First-principles data

Q: What does r²SCAN give for an O atom (bonded to 1 In and 2 Ga; 3.09 Å from the defect) at interstitial H (charge +1; as a hydroxyl; nearest metals In at 2.6 Å, Zn at 2.7 Å, Zn at 2.7 Å, Zn at 2.7 Å and Ga at 3.3 Å) in reduced-density amorphous InGaZnO$_{4}$ (ρ = 5.24 g cm⁻³) (remark: such values missed their lab check; a learned potential made the glass)?
A: The ¹⁷O NMR quadrupolar coupling parameter C_Q is 5.39 MHz and the η$_{Q}$ is 0.39.